Simulation summary

[r²SCAN] B2 TiRu, isolated U impurity: solution energy of U relative to its pure element = 0.81 eV, solution enthalpy ΔH_sol of U at the solid solubility limit = 1.48 eV, U solute misfit volume ΔV = 9.3 Å3, U–vacancy binding energy = 0.87 eV